When an interstitial Cr atom in zinc blende indium arsenide in F$\bar{4}$3m, cubic is calculated with r²SCAN+rVV10, the Bader charge of the Cr atom (defect charge +2) is 0.85 e and the Bader charge of the Cr atom (defect charge +1) is 0.72 e.
When Cr on Al's site in InAl7N8 in Cm (an ordered alloy, on the 4b site with 4 N neighbours at a mean 1.89 Å) is calculated with r2SCAN, the Bader charge of the Cr atom (defect charge +3) is 1.90 e, the Bader charge of the Cr atom (defect charge +2) is 1.83 e, the Bader charge of the Cr atom (defect charge +1) is 1.74 e, the Bader charge of the Cr atom (defect charge 0) is 1.57 e and the Bader charge of the Cr atom (defect charge -1) is 1.27 e.
We ran r²SCAN+rVV10 on Cr replacing Hf in CdI2-type hafnium disulfide and found that its Bader charge of the Cr atom (defect charge -1) is 1.41 e.
We ran r2SCAN on interstitial Cr in B-Ta2O5 in C2/c and found that its Bader charge of the Cr atom (defect charge 0) is 1.24 e.
We ran r²SCAN+rVV10 on a top Cr atom (originally bonded to 5 O) carrying 3 hfac (the surface has 3 H on its O atoms) on clean Cr$_{2}$O$_{3}$(01$\bar{1}$2) slab (1.32 nm^2 surface supercell) (remark: a state may be metastable; crowded by its periodic images) and found that its Bader charge of the Cr atom is 1.92 e, its total Bader charge of the ligands is -2.38 e, its outward displacement of the Cr atom is 1.30 Å, its length of the Cr atom's shortest bond to the surface is 1.95 Å and its number of the Cr atom's remaining bonds to the surface is 3.
When interstitial Cr in trigonal Te in P3121 is calculated with r²SCAN+rVV10, the Bader charge of the Cr atom (defect charge +2) is 0.91 e, the Bader charge of the Cr atom (defect charge +1) is 0.85 e and the Bader charge of the Cr atom (defect charge 0) is 0.83 e.
We ran r2SCAN on Cr replacing Ge in zinc blende GeSi and found that its Bader charge of the Cr atom (defect charge 0) is 0.64 e and its Bader charge of the Cr atom (defect charge -1) is 0.62 e.
We ran r2SCAN on interstitial Cr in tetragonal PbTiO3 in P4mm and found that its Bader charge of the Cr atom (defect charge +5) is 1.93 e, its Bader charge of the Cr atom (defect charge +4) is 1.86 e, its Bader charge of the Cr atom (defect charge +3) is 1.64 e and its Bader charge of the Cr atom (defect charge +2) is 1.39 e.
When complex of Cr_W and a nearby H adatom in unsupported monolayer 2H-WS$_{2}$ is calculated with HSE06 (remark: such sites, shapes and spins missed their lab check), the Bader charge of the Cr atom (charge -1) is 1.22 e, the distance from the H atom to its nearest neighbour, S (charge -1) is 1.36 Å, the height of the H atom above the sheet's outer atomic plane (charge -1) is 1.07 Å and the Bader charge of the H atom (charge -1) is 0.00 e.
When an interstitial Cr atom in rutile germanium dioxide is calculated with r2SCAN, the Bader charge of the Cr atom (defect charge +3) is 1.79 e and the Bader charge of the Cr atom (defect charge +2) is 1.60 e.
When Cr replacing C in 3C-silicon carbide is calculated with r2SCAN, the Bader charge of the Cr atom (defect charge +3) is 0.63 e, the Bader charge of the Cr atom (defect charge +2) is 0.54 e, the Bader charge of the Cr atom (defect charge +1) is 0.34 e and the Bader charge of the Cr atom (defect charge 0) is 0.02 e.
When an interstitial Cr atom in Al$_{7}$GaN$_{8}$ in Cm, monoclinic (atomically ordered alloy) is calculated with r2SCAN, the Bader charge of the Cr atom (defect charge +3) is 1.39 e, the Bader charge of the Cr atom (defect charge +2) is 0.96 e and the Bader charge of the Cr atom (defect charge +1) is 0.47 e.
When Cr on Ge's site in cristobalite-like GeSe2 in I-42d is calculated with r²SCAN+rVV10, the Bader charge of the Cr atom (defect charge +1) is 1.20 e, the Bader charge of the Cr atom (defect charge 0) is 1.21 e, the Bader charge of the Cr atom (defect charge -1) is 1.19 e and the Bader charge of the Cr atom (defect charge -2) is 1.07 e.
We ran r2SCAN on an interstitial Cr atom in rhombohedral barium titanate and found that its Bader charge of the Cr atom (defect charge +6) is 2.09 e, its Bader charge of the Cr atom (defect charge +5) is 1.98 e, its Bader charge of the Cr atom (defect charge +4) is 1.85 e, its Bader charge of the Cr atom (defect charge +3) is 1.66 e and its Bader charge of the Cr atom (defect charge +2) is 1.38 e.
We ran r2SCAN on Cr replacing Ti in anatase (titanium dioxide) and found that its Bader charge of the Cr atom (defect charge +2) is 2.32 e, its Bader charge of the Cr atom (defect charge +1) is 2.23 e, its Bader charge of the Cr atom (defect charge 0) is 2.12 e and its Bader charge of the Cr atom (defect charge -1) is 1.91 e.
We ran r2SCAN on Cr on Cd's site in zinc-blende CdS in F-43m and found that its Bader charge of the Cr atom (defect charge +2) is 1.45 e, its Bader charge of the Cr atom (defect charge +1) is 1.41 e and its Bader charge of the Cr atom (defect charge 0) is 1.23 e.
When Cr replacing Cu in cuprite cuprous oxide is calculated with r2SCAN, the Bader charge of the Cr atom (defect charge +1) is 1.15 e and the Bader charge of the Cr atom (defect charge 0) is 0.93 e.
When Cr on B's site in zinc-blende BP in F-43m is calculated with r2SCAN, the Bader charge of the Cr atom (defect charge +1) is 0.95 e and the Bader charge of the Cr atom (defect charge 0) is 0.92 e.
When Cr replacing Mg in magnesium oxide (MgO) in Fm$\bar{3}$m, cubic is calculated with r2SCAN, the Bader charge of the Cr atom (defect charge +3) is 2.18 e, the Bader charge of the Cr atom (defect charge +2) is 2.05 e, the Bader charge of the Cr atom (defect charge +1) is 1.80 e and the Bader charge of the Cr atom (defect charge 0) is 1.40 e.
We ran r2SCAN on Cr on Zr's site in HfZrO4 in P-1 (an ordered alloy) and found that its Bader charge of the Cr atom (defect charge +2) is 2.28 e, its Bader charge of the Cr atom (defect charge +1) is 2.18 e, its Bader charge of the Cr atom (defect charge 0) is 2.06 e, its Bader charge of the Cr atom (defect charge -1) is 1.88 e and its Bader charge of the Cr atom (defect charge -2) is 1.48 e.
When an interstitial Cr atom in ceria (CeO$_{2}$) is calculated with r2SCAN, the Bader charge of the Cr atom (defect charge +6) is 2.13 e, the Bader charge of the Cr atom (defect charge +5) is 2.07 e, the Bader charge of the Cr atom (defect charge +4) is 1.93 e, the Bader charge of the Cr atom (defect charge +3) is 1.76 e and the Bader charge of the Cr atom (defect charge +2) is 1.46 e.